Calculations on KPaSb2 (No. 166) with r²SCAN+rVV10 shifted to the HSE06 gap yield a refractive index perpendicular to the c axis at 589 nm of 3.01 and a refractive index nc at 589 nm of 3.23.